Crystal	Symmetry	System	Theory	Result
KAu3S2	P-3m1	element: K	a learned potential, harmonic, on a structure that the potential relaxed and DFT didn't	MLIP-predicted lowest ω_opt(Γ) (< 0 if imaginary) 44 cm⁻¹; ML-potential frequency of the top Gamma-point phonon excluding the LO shift 353 cm⁻¹; phonon ω_min over cell-doubling q (ML potential, < 0 if imaginary) 19 cm⁻¹; largest imaginary phonon frequency from a machine-learning potential (given as negative, 0 if none) 0 cm⁻¹; highest phonon frequency from a machine-learned interatomic potential 361 cm⁻¹; MLIP-predicted mean phonon wavenumber 142 cm⁻¹
ZrOsH6	Fm-3m	element: H	a learned potential, harmonic, on a structure that the potential relaxed and DFT didn't	MLIP-predicted lowest ω_opt(Γ) (< 0 if imaginary) -568 cm⁻¹; ML-potential frequency of the top Gamma-point phonon excluding the LO shift 2713 cm⁻¹; phonon ω_min over cell-doubling q (ML potential, < 0 if imaginary) -625 cm⁻¹; largest imaginary phonon frequency from a machine-learning potential (given as negative, 0 if none) -625 cm⁻¹; highest phonon frequency from a machine-learned interatomic potential 2713 cm⁻¹
KAsF6	R-3	-	a learned potential, harmonic, on a structure that the potential relaxed and DFT didn't	MLIP-predicted lowest ω_opt(Γ) (< 0 if imaginary) 60 cm⁻¹; ML-potential frequency of the top Gamma-point phonon excluding the LO shift 721 cm⁻¹; phonon ω_min over cell-doubling q (ML potential, < 0 if imaginary) -22 cm⁻¹; largest imaginary phonon frequency from a machine-learning potential (given as negative, 0 if none) -22 cm⁻¹; highest phonon frequency from a machine-learned interatomic potential 774 cm⁻¹
Cs2BIBr6	C2/c	-	a learned potential, harmonic, on a structure that the potential relaxed and DFT didn't	MLIP-predicted lowest ω_opt(Γ) (< 0 if imaginary) 12 cm⁻¹; ML-potential frequency of the top Gamma-point phonon excluding the LO shift 630 cm⁻¹; phonon ω_min over cell-doubling q (ML potential, < 0 if imaginary) 7 cm⁻¹; largest imaginary phonon frequency from a machine-learning potential (given as negative, 0 if none) 0 cm⁻¹; highest phonon frequency from a machine-learned interatomic potential 637 cm⁻¹; MLIP-predicted mean phonon wavenumber 138 cm⁻¹
Na2CaGe2O6	R-3	-	a learned potential, harmonic, on a structure that the potential relaxed and DFT didn't	MLIP-predicted lowest ω_opt(Γ) (< 0 if imaginary) 23 cm⁻¹; ML-potential frequency of the top Gamma-point phonon excluding the LO shift 970 cm⁻¹; phonon ω_min over cell-doubling q (ML potential, < 0 if imaginary) -59 cm⁻¹; largest imaginary phonon frequency from a machine-learning potential (given as negative, 0 if none) -59 cm⁻¹
Sr3TiNb2O10	P2_1/m	-	a learned potential, harmonic, on a structure that the potential relaxed and DFT didn't	MLIP-predicted lowest ω_opt(Γ) (< 0 if imaginary) -130 cm⁻¹; ML-potential frequency of the top Gamma-point phonon excluding the LO shift 864 cm⁻¹; phonon ω_min over cell-doubling q (ML potential, < 0 if imaginary) -130 cm⁻¹; largest imaginary phonon frequency from a machine-learning potential (given as negative, 0 if none) -130 cm⁻¹; highest phonon frequency from a machine-learned interatomic potential 905 cm⁻¹
BiAlF6	R-3	-	a learned potential, harmonic, on a structure that the potential relaxed and DFT didn't	MLIP-predicted lowest ω_opt(Γ) (< 0 if imaginary) 127 cm⁻¹; ML-potential frequency of the top Gamma-point phonon excluding the LO shift 614 cm⁻¹; phonon ω_min over cell-doubling q (ML potential, < 0 if imaginary) -41 cm⁻¹; largest imaginary phonon frequency from a machine-learning potential (given as negative, 0 if none) -41 cm⁻¹; highest phonon frequency from a machine-learned interatomic potential 707 cm⁻¹
CaNbO4H	P21	-	a learned potential, harmonic, on a structure that the potential relaxed and DFT didn't	MLIP-predicted lowest ω_opt(Γ) (< 0 if imaginary) 89 cm⁻¹; ML-potential frequency of the top Gamma-point phonon excluding the LO shift 3277 cm⁻¹; phonon ω_min over cell-doubling q (ML potential, < 0 if imaginary) 68 cm⁻¹; largest imaginary phonon frequency from a machine-learning potential (given as negative, 0 if none) 0 cm⁻¹; highest phonon frequency from a machine-learned interatomic potential 3343 cm⁻¹; MLIP-predicted mean phonon wavenumber 559 cm⁻¹
Sr3GeN	Pnma	-	a learned potential, harmonic, on a structure that the potential relaxed and DFT didn't	MLIP-predicted lowest ω_opt(Γ) (< 0 if imaginary) 46 cm⁻¹; ML-potential frequency of the top Gamma-point phonon excluding the LO shift 397 cm⁻¹; phonon ω_min over cell-doubling q (ML potential, < 0 if imaginary) -102 cm⁻¹; largest imaginary phonon frequency from a machine-learning potential (given as negative, 0 if none) -102 cm⁻¹; highest phonon frequency from a machine-learned interatomic potential 410 cm⁻¹
PdPtGe2Se2	P2_1	-	a learned potential, harmonic, on a structure that the potential relaxed and DFT didn't	MLIP-predicted lowest ω_opt(Γ) (< 0 if imaginary) 97 cm⁻¹; ML-potential frequency of the top Gamma-point phonon excluding the LO shift 254 cm⁻¹; phonon ω_min over cell-doubling q (ML potential, < 0 if imaginary) 62 cm⁻¹; largest imaginary phonon frequency from a machine-learning potential (given as negative, 0 if none) 0 cm⁻¹; highest phonon frequency from a machine-learned interatomic potential 262 cm⁻¹; MLIP-predicted mean phonon wavenumber 183 cm⁻¹
Lu6Be5F28	I-4m2	-	a learned potential, harmonic, on a structure that the potential relaxed and DFT didn't	MLIP-predicted lowest ω_opt(Γ) (< 0 if imaginary) -27 cm⁻¹; ML-potential frequency of the top Gamma-point phonon excluding the LO shift 892 cm⁻¹; phonon ω_min over cell-doubling q (ML potential, < 0 if imaginary) 10 cm⁻¹; largest imaginary phonon frequency from a machine-learning potential (given as negative, 0 if none) -27 cm⁻¹; highest phonon frequency from a machine-learned interatomic potential 944 cm⁻¹
SnRuSe	Pmn2_1	element: Sn	a learned potential, harmonic, on a structure that the potential relaxed and DFT didn't	MLIP-predicted lowest ω_opt(Γ) (< 0 if imaginary) 82 cm⁻¹; ML-potential frequency of the top Gamma-point phonon excluding the LO shift 287 cm⁻¹; phonon ω_min over cell-doubling q (ML potential, < 0 if imaginary) 59 cm⁻¹; largest imaginary phonon frequency from a machine-learning potential (given as negative, 0 if none) 0 cm⁻¹; highest phonon frequency from a machine-learned interatomic potential 304 cm⁻¹; MLIP-predicted mean phonon wavenumber 182 cm⁻¹
MgHg2	P6_222	-	a learned potential, harmonic, on a structure that the potential relaxed and DFT didn't	MLIP-predicted lowest ω_opt(Γ) (< 0 if imaginary) 16 cm⁻¹; ML-potential frequency of the top Gamma-point phonon excluding the LO shift 204 cm⁻¹; phonon ω_min over cell-doubling q (ML potential, < 0 if imaginary) -11 cm⁻¹; largest imaginary phonon frequency from a machine-learning potential (given as negative, 0 if none) -11 cm⁻¹; highest phonon frequency from a machine-learned interatomic potential 211 cm⁻¹
Be2ZnP2	P-3m1	-	a learned potential, harmonic, on a structure that the potential relaxed and DFT didn't	MLIP-predicted lowest ω_opt(Γ) (< 0 if imaginary) 87 cm⁻¹; ML-potential frequency of the top Gamma-point phonon excluding the LO shift 503 cm⁻¹; phonon ω_min over cell-doubling q (ML potential, < 0 if imaginary) 37 cm⁻¹; largest imaginary phonon frequency from a machine-learning potential (given as negative, 0 if none) 0 cm⁻¹; highest phonon frequency from a machine-learned interatomic potential 578 cm⁻¹; MLIP-predicted mean phonon wavenumber 301 cm⁻¹
GaSi2P	R3m	-	a learned potential, harmonic, on a structure that the potential relaxed and DFT didn't	MLIP-predicted lowest ω_opt(Γ) (< 0 if imaginary) 99 cm⁻¹; ML-potential frequency of the top Gamma-point phonon excluding the LO shift 522 cm⁻¹; phonon ω_min over cell-doubling q (ML potential, < 0 if imaginary) 71 cm⁻¹; largest imaginary phonon frequency from a machine-learning potential (given as negative, 0 if none) 0 cm⁻¹; highest phonon frequency from a machine-learned interatomic potential 523 cm⁻¹; MLIP-predicted mean phonon wavenumber 299 cm⁻¹
Cs2KBiO4	Pmmn	-	a learned potential, harmonic, on a structure that the potential relaxed and DFT didn't	MLIP-predicted lowest ω_opt(Γ) (< 0 if imaginary) 29 cm⁻¹; ML-potential frequency of the top Gamma-point phonon excluding the LO shift 656 cm⁻¹; phonon ω_min over cell-doubling q (ML potential, < 0 if imaginary) -14 cm⁻¹; largest imaginary phonon frequency from a machine-learning potential (given as negative, 0 if none) -14 cm⁻¹; highest phonon frequency from a machine-learned interatomic potential 666 cm⁻¹
LiIO2F2	Cmcm	-	a learned potential, harmonic, on a structure that the potential relaxed and DFT didn't	MLIP-predicted lowest ω_opt(Γ) (< 0 if imaginary) -94 cm⁻¹; ML-potential frequency of the top Gamma-point phonon excluding the LO shift 886 cm⁻¹; phonon ω_min over cell-doubling q (ML potential, < 0 if imaginary) -102 cm⁻¹; largest imaginary phonon frequency from a machine-learning potential (given as negative, 0 if none) -102 cm⁻¹; highest phonon frequency from a machine-learned interatomic potential 933 cm⁻¹
K2PtTe2	Immm	element: Te	a learned potential, harmonic, on a structure that the potential relaxed and DFT didn't	MLIP-predicted lowest ω_opt(Γ) (< 0 if imaginary) 49 cm⁻¹; ML-potential frequency of the top Gamma-point phonon excluding the LO shift 189 cm⁻¹; phonon ω_min over cell-doubling q (ML potential, < 0 if imaginary) 18 cm⁻¹; largest imaginary phonon frequency from a machine-learning potential (given as negative, 0 if none) 0 cm⁻¹; highest phonon frequency from a machine-learned interatomic potential 194 cm⁻¹; MLIP-predicted mean phonon wavenumber 109 cm⁻¹
Heusler Pd2HfAl	-	-	a learned potential, harmonic, on a structure that the potential relaxed and DFT didn't	MLIP-predicted lowest ω_opt(Γ) (< 0 if imaginary) 80 cm⁻¹; ML-potential frequency of the top Gamma-point phonon excluding the LO shift 241 cm⁻¹; phonon ω_min over cell-doubling q (ML potential, < 0 if imaginary) 32 cm⁻¹; largest imaginary phonon frequency from a machine-learning potential (given as negative, 0 if none) 0 cm⁻¹; highest phonon frequency from a machine-learned interatomic potential 265 cm⁻¹; MLIP-predicted mean phonon wavenumber 136 cm⁻¹
Cs2CN2HCl	Pnma	-	a learned potential, harmonic, on a structure that the potential relaxed and DFT didn't	MLIP-predicted lowest ω_opt(Γ) (< 0 if imaginary) 7 cm⁻¹; ML-potential frequency of the top Gamma-point phonon excluding the LO shift 3445 cm⁻¹; phonon ω_min over cell-doubling q (ML potential, < 0 if imaginary) 8 cm⁻¹; largest imaginary phonon frequency from a machine-learning potential (given as negative, 0 if none) 0 cm⁻¹; highest phonon frequency from a machine-learned interatomic potential 3446 cm⁻¹; MLIP-predicted mean phonon wavenumber 515 cm⁻¹
NaCa4LaN2	R-3m	-	PET-MAD, harmonic, on a structure that the potential relaxed and DFT didn't	MLIP-predicted lowest ω_opt(Γ) (< 0 if imaginary) 39 cm⁻¹; ML-potential frequency of the top Gamma-point phonon excluding the LO shift 461 cm⁻¹; phonon ω_min over cell-doubling q (ML potential, < 0 if imaginary) 12 cm⁻¹; largest imaginary phonon frequency from a machine-learning potential (given as negative, 0 if none) 0 cm⁻¹; highest phonon frequency from a machine-learned interatomic potential 461 cm⁻¹; MLIP-predicted mean phonon wavenumber 186 cm⁻¹
LiCu5Be(BF4)F12	P1	-	PET-OMat, harmonic, on a structure that the potential relaxed and DFT didn't	MLIP-predicted lowest ω_opt(Γ) (< 0 if imaginary) 73 cm⁻¹; ML-potential frequency of the top Gamma-point phonon excluding the LO shift 1098 cm⁻¹; phonon ω_min over cell-doubling q (ML potential, < 0 if imaginary) 34 cm⁻¹; largest imaginary phonon frequency from a machine-learning potential (given as negative, 0 if none) 0 cm⁻¹; highest phonon frequency from a machine-learned interatomic potential 1134 cm⁻¹; MLIP-predicted mean phonon wavenumber 314 cm⁻¹
K3CuSi4	Ama2	-	a learned potential, harmonic, on a structure that the potential relaxed and DFT didn't	MLIP-predicted lowest ω_opt(Γ) (< 0 if imaginary) 24 cm⁻¹; ML-potential frequency of the top Gamma-point phonon excluding the LO shift 492 cm⁻¹; phonon ω_min over cell-doubling q (ML potential, < 0 if imaginary) -21 cm⁻¹; largest imaginary phonon frequency from a machine-learning potential (given as negative, 0 if none) -21 cm⁻¹; highest phonon frequency from a machine-learned interatomic potential 494 cm⁻¹
Na2PdCl4	P4/mmm	-	a learned potential, harmonic, on a structure that the potential relaxed and DFT didn't	MLIP-predicted lowest ω_opt(Γ) (< 0 if imaginary) -28 cm⁻¹; ML-potential frequency of the top Gamma-point phonon excluding the LO shift 357 cm⁻¹; phonon ω_min over cell-doubling q (ML potential, < 0 if imaginary) -55 cm⁻¹; largest imaginary phonon frequency from a machine-learning potential (given as negative, 0 if none) -55 cm⁻¹; highest phonon frequency from a machine-learned interatomic potential 373 cm⁻¹
LiZnSiPN4	I-4	element: N	a learned potential, harmonic, on a structure that the potential relaxed and DFT didn't	MLIP-predicted lowest ω_opt(Γ) (< 0 if imaginary) 213 cm⁻¹; ML-potential frequency of the top Gamma-point phonon excluding the LO shift 997 cm⁻¹; phonon ω_min over cell-doubling q (ML potential, < 0 if imaginary) 135 cm⁻¹; largest imaginary phonon frequency from a machine-learning potential (given as negative, 0 if none) 0 cm⁻¹; highest phonon frequency from a machine-learned interatomic potential 1157 cm⁻¹; MLIP-predicted mean phonon wavenumber 553 cm⁻¹
BaSnCl4	Amm2	-	a learned potential, harmonic, on a structure that the potential relaxed and DFT didn't	MLIP-predicted lowest ω_opt(Γ) (< 0 if imaginary) 56 cm⁻¹; ML-potential frequency of the top Gamma-point phonon excluding the LO shift 218 cm⁻¹; phonon ω_min over cell-doubling q (ML potential, < 0 if imaginary) 29 cm⁻¹; largest imaginary phonon frequency from a machine-learning potential (given as negative, 0 if none) 0 cm⁻¹; highest phonon frequency from a machine-learned interatomic potential 240 cm⁻¹; MLIP-predicted mean phonon wavenumber 123 cm⁻¹
NaBe4P3	Amm2	element: Na	a learned potential, harmonic, on a structure that the potential relaxed and DFT didn't	MLIP-predicted lowest ω_opt(Γ) (< 0 if imaginary) 75 cm⁻¹; ML-potential frequency of the top Gamma-point phonon excluding the LO shift 637 cm⁻¹; phonon ω_min over cell-doubling q (ML potential, < 0 if imaginary) 16 cm⁻¹; largest imaginary phonon frequency from a machine-learning potential (given as negative, 0 if none) 0 cm⁻¹; highest phonon frequency from a machine-learned interatomic potential 683 cm⁻¹; MLIP-predicted mean phonon wavenumber 336 cm⁻¹
LiBF4	Cmcm	-	a learned potential, harmonic, on a structure that the potential relaxed and DFT didn't	MLIP-predicted lowest ω_opt(Γ) (< 0 if imaginary) 50 cm⁻¹; ML-potential frequency of the top Gamma-point phonon excluding the LO shift 1141 cm⁻¹; phonon ω_min over cell-doubling q (ML potential, < 0 if imaginary) 46 cm⁻¹; highest phonon frequency from a machine-learned interatomic potential 1259 cm⁻¹; MLIP-predicted mean phonon wavenumber 449 cm⁻¹; upper-to-lower edge frequency ratio of the lowest phonon band gap (machine-learning potential, 1 if no gap) 1.14
HfBeGe	P6_3/mmc	element: Ge	a learned potential, harmonic, on a structure that the potential relaxed and DFT didn't	MLIP-predicted lowest ω_opt(Γ) (< 0 if imaginary) 123 cm⁻¹; ML-potential frequency of the top Gamma-point phonon excluding the LO shift 632 cm⁻¹; phonon ω_min over cell-doubling q (ML potential, < 0 if imaginary) 75 cm⁻¹; largest imaginary phonon frequency from a machine-learning potential (given as negative, 0 if none) 0 cm⁻¹; highest phonon frequency from a machine-learned interatomic potential 665 cm⁻¹; MLIP-predicted mean phonon wavenumber 287 cm⁻¹
NaCa2N	R-3m	-	a learned potential, harmonic, on a structure that the potential relaxed and DFT didn't	MLIP-predicted lowest ω_opt(Γ) (< 0 if imaginary) 30 cm⁻¹; ML-potential frequency of the top Gamma-point phonon excluding the LO shift 387 cm⁻¹; phonon ω_min over cell-doubling q (ML potential, < 0 if imaginary) 14 cm⁻¹; largest imaginary phonon frequency from a machine-learning potential (given as negative, 0 if none) 0 cm⁻¹; highest phonon frequency from a machine-learned interatomic potential 473 cm⁻¹; MLIP-predicted mean phonon wavenumber 211 cm⁻¹
HfH	P4_2/mmc	element: H	a learned potential, harmonic, on a structure that the potential relaxed and DFT didn't	MLIP-predicted lowest ω_opt(Γ) (< 0 if imaginary) 113 cm⁻¹; ML-potential frequency of the top Gamma-point phonon excluding the LO shift 1388 cm⁻¹; phonon ω_min over cell-doubling q (ML potential, < 0 if imaginary) 60 cm⁻¹; largest imaginary phonon frequency from a machine-learning potential (given as negative, 0 if none) 0 cm⁻¹; highest phonon frequency from a machine-learned interatomic potential 1399 cm⁻¹; MLIP-predicted mean phonon wavenumber 711 cm⁻¹
KNaSe	P4/nmm	element: K	a learned potential, harmonic, on a structure that the potential relaxed and DFT didn't	MLIP-predicted lowest ω_opt(Γ) (< 0 if imaginary) 85 cm⁻¹; ML-potential frequency of the top Gamma-point phonon excluding the LO shift 217 cm⁻¹; phonon ω_min over cell-doubling q (ML potential, < 0 if imaginary) 35 cm⁻¹; largest imaginary phonon frequency from a machine-learning potential (given as negative, 0 if none) 0 cm⁻¹; highest phonon frequency from a machine-learned interatomic potential 235 cm⁻¹; MLIP-predicted mean phonon wavenumber 128 cm⁻¹